Calculated properties

According to DFT-r2SCAN, NaSn$_2$S$_4$ [R-3m] has a density of 4.00 g/cm³, an energy above competing phases of 71 meV/atom, a cohesive energy of 3.43 eV/atom and a states at Fermi level of 0.33 per eV per atom.
According to DFT-r2SCAN, ThH2S [Pmmn] has a lattice thermal conductivity in its best direction at 300 K by the Boltzmann equation in r2SCAN of 19.58 W/(m K).
At the DFT-HSE06 level, BeSn(BO$_3$)$_2$ [R-3] shows a net magnetic moment of 0.0 μB/atom.
At the DFT-r2SCAN level, BeCo$_2$O$_4$ [Fd-3m] shows a formation energy of -1.8 eV/atom.